DFT results

BiClTe [#186], sheet, 3 ML by LDA (remark: doubtful) => ionization potential (IP) 4.7 eV
CrPt5, (010) film, ~12 Å thick by LDA => work function 5.7 eV
AlInB4N2Sb4 [Cm] by vdW-DF3-opt1 (remark: doubtful: it includes the strain energy of another functional's geometry) => formation enthalpy 0.1 eV atom⁻¹
Hf5In3 [Cmmm], neutral In vacancy (next to 10 Hf and 2 In), 32-atom cell by r2SCAN => density of states within about 0.4 eV of the Fermi energy 0.801 states/eV per atom